PtSeTe (P21/m), (010) surface, 9.8 Å film by HSE06 hybrid DFT -> calculated Eg 0.00 eV
GaInCu6 (#187), neutral V(Cu) center (site 1 of 2), 24 atoms per supercell, pure elements as reference by BEEF-vdW (remark: doubtful: it includes the strain energy of another functional's geometry) -> defect formation enthalpy ΔHf 0.43 eV